Calculated properties

amorphous oxide with a metal composition of In:Ga:Zn = 2:3:1, Ga atom (bonded to 5 O; 3.93 Å from the defect) at interstitial H (charge -1; as a hydroxyl; nearest metals Ga at 2.5 Å, In at 2.7 Å, Ga at 2.9 Å, In at 2.9 Å and Ga at 3.1 Å) by LAK on r2SCAN geometries (remark: such values missed their lab check; a learned potential made the glass; metals trap two of the electrons, and in HSE06 such forms are almost never as stable as charge +1) -> NQCC C_Q for Ga-71 20.9 MHz
rutile GeO2 (P42/mnm) with Si on 4.17% of the Ge sites (1.5×10²¹ cm⁻³), periodic array of neutral dopants, at the undoped r2SCAN lattice, site symmetry mmm by r2SCAN meta-GGA (remark: not checked against measurements) -> average first-shell distance around silicon 1.810 Å, shortest Si nearest-neighbor distance 1.794 Å, largest first-shell Si–neighbor separation 1.843 Å, Si off-centering distance 0.00 Å, average first-shell distance around the replaced atom in the undoped lattice 1.888 Å
Si (elemental silicon), gallium on a lattice site adjacent to selenium on a lattice site, lowest-energy configuration for each charge state by r2SCAN meta-GGA -> minimum principal component of the elastic dipole tensor for q = 0 (positive = expansive) 1.8 eV, intermediate principal elastic dipole component, charge 0 (sign convention: positive = expansive) 5.4 eV, P_1 in the 0 charge state (elastic dipole principal values ordered P_1 ≥ P_2 ≥ P_3, positive for dilatation of the crystal) 5.4 eV
a-InZnO (In:Zn = 5:1), O atom (neighbours In at 2.08 Å (which has 5 O), Zn at 2.11 Å (4 O), In at 2.20 Å (5 O), In at 2.36 Å (6 O); 2.85 Å from the defect) at an O vacancy (charge 0; the missing O was bonded to 2 In and 1 Zn; nearest metals Zn at 1.7 Å, In at 2.1 Å, In at 2.5 Å, Zn at 2.7 Å and In at 3.0 Å) by HSE06 on r2SCAN geometries (remark: such values missed their lab check; a learned potential made the glass; it may ionize in a larger cell) -> NQCC C_Q for ¹⁷O 3.71 MHz, asymmetry parameter η of the electric field gradient tensor 0.67
SiH2I2(a) → SiH2I(a) + I(a) on Si-terminated t-WSi2(112) predosed to a coverage of 6.4 Br atoms/nm², slab area 1.24 × 10⁻¹⁴ cm² per cell by RPBE//rev-vdW-DF2 (remark: the layer has a lower arrangement that the search missed; the surface itself rearranges; the layer rearranges into a higher form than its reference, and a lower one may exist; it binds differently on the clean surface) -> coverage-induced shift of the transition-state energy from its clean-surface value, both relative to the gas phase 2.69 eV
a-GaZnO (Ga:Zn = 1:5), O atom (bonded to 4 Zn; 3.83 Å from the defect) at interstitial H (charge -1; as H on metal; nearest metals Zn at 1.6 Å, Zn at 1.7 Å, Zn at 3.1 Å, Zn at 3.5 Å and Ga at 3.5 Å) by HSE06 on r2SCAN geometries (remark: such values missed their lab check; a learned potential made the glass; usually not the lowest form at this charge; includes a lasting rearrangement of the glass; the sign means little, as η is near 1) -> NQCC C_Q for ¹⁷O -2.53 MHz
Ti2AlC (space group No. 194), beryllium diffusion by exchange with a vacancy, replacing aluminum, with an aluminum-site vacancy as its partner by optB86b-vdW on r2SCAN geometries (remark: not checked against measurements; activation energies built on it missed their lab check) -> E_m in the (001) plane 0.82 eV, E_saddle,max (solute hops) − E_min (solute–vacancy pair) 0.55 eV
excess Si atom in non-crystalline Ir45Ta55, relaxed from the largest voids, site-averaged by PBEsol on r2SCAN geometries (remark: not checked against measurements; a learned potential made the glass) -> solution energy relative to bulk Si -1.17 eV, dissolution energy at the saddle point of the lowest-barrier hop, relative to bulk Si 0.10 eV
rutile titanium(IV) oxide (space group No. 136), technetium substitutional on titanium, charge +1, spin 1, about C2 symmetry, nucleus: Ti with 6 O at 1.93 to 1.99 Å, 3.58 Å from the atom with the most spin, mean of 2 alike by r2SCAN on HSE06 geometries (remark: not checked against measurements) -> C_Q(⁴⁷Ti) -16.7 MHz
glassy In2O3, reaction In-O + H2 → In-H + H-O of one molecule with one In-O bond, at one 2.05 Å bond picked for a low product, with the attacked In bonded to 5 O, and the leaving O to 3 In at angles of 100° and 141° to the bond, with the molecule beside it, before it reacts by r2SCAN+rVV10 (remark: a learned potential made the glass) -> r(In_attacked–O_leaving) 2.08 Å, separation between the In under attack and the incoming molecule's attacking H 2.55 Å, d(H_attacking–H_transferred) 0.75 Å, distance d(O–H) between the leaving and transferred atoms 1.97 Å
Zn2SnO4 (space group P4122), As on Zn's site, on the 4a site with 6 O neighbours at a mean 2.13 Å by r2SCAN with HSE06 band edges (remark: a further charge may be stable) -> most positive stable charge 3 e, minimum stable charge state 1 e
amorphous oxide with a metal composition of In:Ga:Zn = 2:1:3, O atom (bonded to 1 In, 1 Ga and 2 Zn; 3.44 Å from the defect) at interstitial H (charge -1; as a hydroxyl; nearest metals Zn at 2.3 Å, Zn at 2.3 Å, Zn at 2.5 Å, Zn at 2.6 Å and Zn at 2.8 Å) by HSE06 on r2SCAN geometries (remark: such values missed their lab check; a learned potential made the glass; metals trap two of the electrons, and in HSE06 such forms are almost never as stable as charge +1; includes a lasting rearrangement of the glass) -> NQCC C_Q for ¹⁷O 2.39 MHz
(011)-twinned MnP-type NiSi with Si replaced by Cu at the twin boundary, with 1.51 solute atoms per square nanometre by LAK + Landauer transport (remark: the same calculation in r2SCAN missed its lab check on pure metals' clean boundaries; the solute hardly binds there; the solute's site lies off the boundary plane; may not be converged) -> segregation-induced change in GB specific resistance 0.21 fΩ m², specific resistance (resistance × area) 2.10 fΩ m², mean probability of electron backscattering at the interface 54.0 %, area-normalised Landauer conductance, G/A 0.2574 ×10¹⁵ S/m²
N on O's site with added H near the interface of amorphous Al2O3 on β-Ga2O3(-201), depth 3.3 Å in β-Ga2O3 (from interface 1) by r2SCAN meta-GGA (remark: one site in one model; the passivant doesn't stay bonded at the defect; the same calculation in HSE06 missed its lab check) -> (+3/+2) charge transition level above the VBM of β-Ga2O3 0.35 eV, (+3/0) charge transition level above the VBM of β-Ga2O3 0.31 eV
Nb substituting for one Rh atom at a depth of 1.8 Å in Rh(100) by rev-vdW-DF2 (remark: this method missed its lab check on pure metals) -> substitutional formation energy E_form (Nb supplied by solid niobium, Rh removed to solid rhodium) -2.16 eV, segregation energy ΔE_seg referenced to a like site 3.7 Å beneath the surface (negative values favour this site) -0.50 eV
short-circuited MoN(0001)/ZnO(0001)/MoN(0001) capacitor with a wurtzite film and N-terminated electrodes, thickness = 8 cation planes, misfit strain applied to the NiAs-type MoN electrodes, abrupt interfaces and a single domain assumed by PBEsol on r2SCAN+rVV10 geometries (remark: the same calculation in HSE06 missed its lab check; an electrode reconstructed; carriers spilled into the film in r2SCAN+rVV10, so barriers and fields reflect a pinned band edge, not the interface) -> Φ_n (P pointing away from the interface) 0.93 eV, electron Schottky barrier height with polarization pointing toward the interface 0.43 eV, hole Schottky barrier height with polarization pointing away from the interface -0.22 eV, p-type SBH (polarization into the interface) 0.29 eV